PBEsol run on α-cristobalite SiO2, Ga substituting for Si, 1 in 8 (remark: doubtful: it includes the strain energy of another functional's geometry) finished: substitutional energy = 5.5 eV
PBE run on LuScSi2O7 (C2), Cd substituting for Sc, 1 in 4 finished: substitutional energy = 8.0 eV
PET-OMat-S (machine-learned potential) run on Ga3Al2N5 (Cm), Cd substituting for Al (site 1 of 2), 1 in 6 finished: substitutional energy = 5.2 eV
PBE+D3(BJ) run on Bi2TeI (R-3m), P substituting for Te, 1 in 8 finished: substitutional energy = 0.8 eV
PBE run on ordered PbS0.25Se0.75 (R-3m), Bi substituting for Se (site 1 of 2), 1 in 12 (remark: doubtful: it includes the strain energy of another functional's geometry) finished: substitutional energy = 2.2 eV
LDA run on trigonal Cs3Sb2Cl9 (P321), Bi substituting for Sb, 1 in 4 finished: substitutional energy = -0.2 eV
LDA run on ordered ZnSn0.5Ge0.5O3 (R3), Au substituting for Zn (3-fold site), 1 in 8 finished: substitutional energy = 5.1 eV
PET-OMat-S (machine-learned potential) run on B3N2P (P3m1), Si substituting for P, 1 in 4 finished: substitutional energy = 1.2 eV
PET-OMat-S (machine-learned potential) run on HfZrC2 (R-3m), P substituting for C, 1 in 14 finished: substitutional energy = 0.2 eV
PET-OMat-S (machine-learned potential) run on Sc3In2N5 (R-3m), Sn substituting for In, 1 in 6 finished: substitutional energy = 0.6 eV
r²SCAN+SOC run on ordered In0.75Ga0.25P0.5As0.5 (R3m), Se substituting for As (next to 3 Ga and 1 In), 1 in 8 (remark: doubtful: it includes the strain energy of another functional's geometry) finished: substitutional energy = 0.3 eV
LDA run on TaNbVN3 (P3m1), C substituting for N (next to 3 Ta and 3 V), 1 in 12 finished: substitutional energy = 2.4 eV
PET-OMAD-S (machine-learned potential) run on Zr4C3N (R-3m), P substituting for C (site 2 of 2), 1 in 12 finished: substitutional energy = 0.1 eV
PBE+D3(BJ) run on HfTe2 (P-3m1), P substituting for Te, 1 in 18 finished: substitutional energy = 0.5 eV
PBE run on ZrSiC2 (P3m1), P substituting for C (site 6 of 6), 1 in 18 (remark: doubtful: it includes the strain energy of another functional's geometry) finished: substitutional energy = -0.9 eV
PBEsol run on Ga6N5P (Cm), O substituting for N (site 3 of 5), 1 in 10 finished: substitutional energy = -1.2 eV
PET-OMAD-S+D3(BJ) (machine-learned potential) run on Bi2Sb4Te9 (P1), P substituting for Te (site 3 of 9), 1 in 18 finished: substitutional energy = 0.8 eV
PBEsol run on ordered W0.75Mo0.25S2 (Pmm2), Nb substituting for W (site 2 of 3), 1 in 6 (remark: doubtful: it includes the strain energy of another functional's geometry) finished: substitutional energy = -0.6 eV
PBEsol run on Bi2SbSe3 (P-3m1), Ge substituting for Sb, 1 in 4 finished: substitutional energy = 0.0 eV
PBEsol run on Pb2Ti2P3F3 (P2/m), C substituting for P (site 1 of 2), 1 in 9 finished: substitutional energy = 2.2 eV
PBE run on Li2SrHfGe2 (P-62m), Bi substituting for Ge (next to 6 Li), 1 in 12 finished: substitutional energy = -0.2 eV
LDA run on SrCu2As2 (I4/mmm), Au substituting for Cu, 1 in 10 (remark: doubtful: it includes the strain energy of another functional's geometry) finished: substitutional energy = 0.3 eV
PET-OMat-S (machine-learned potential) run on CaF2-type CoSi2, Zn substituting for Co, 1 in 8 finished: substitutional energy = 2.3 eV
PBE run on ordered W0.25Mo0.75S0.5Se1.5 (Cm), Cr substituting for Mo (site 1 of 3), 1 in 6 (remark: doubtful: it includes the strain energy of another functional's geometry) finished: substitutional energy = 0.9 eV
SCAN run on MgHgSe2 (R3m), Br substituting for Se (next to 1 Hg and 3 Mg), 1 in 14 (remark: doubtful: it includes the strain energy of another functional's geometry) finished: substitutional energy = 0.3 eV
LDA run on MoAsBr, Se substituting for Br in a sheet, 1 in 12 (remark: doubtful: it includes the strain energy of another functional's geometry) finished: substitutional energy = 0.1 eV
MACE-MPA-0 (machine-learned potential) run on CoNi2Si6 (Immm), Mn substituting for Co, 1 in 4 finished: substitutional energy = 0.9 eV
PBEsol run on Al2Se3 (R3), P substituting for Se (site 2 of 4), 1 in 24 finished: substitutional energy = 0.8 eV
MACE-MPA-0 (machine-learned potential) run on Li (P-3m1), Sc at a substitutional site, 1 in 72 finished: substitutional energy = 0.9 eV
PBEsol run on CdSnO3 (Pnma), Ga substituting for Cd, 1 in 8 finished: substitutional energy = -0.4 eV
PET-OMat-S (machine-learned potential) run on CdI2-type FeI2, Ga substituting for Fe, 1 in 8 (remark: doubtful: it includes the strain energy of another functional's geometry) finished: substitutional energy = -1.0 eV
PET-OMAD-S (machine-learned potential) run on ordered Zn0.5Cd0.5Te (P-4m2), Hg substituting for Zn, 1 in 8 finished: substitutional energy = 0.5 eV